r²SCAN+SOC run on Ba4SnSiS8 (Pm) (remark: doubtful: the cell and its end members may not have kept one structure) finished: energy of mixing from Ba2SiS4 and Ba2SnS4 in the P21/m structure = 8.236 meV/atom